Simulation summary

GGA-PBEsol gives the Y3RhGa3Si2(10-10) surface in P-62m (11.8-Å-thick slab) a theoretical band gap of 0.00 eV.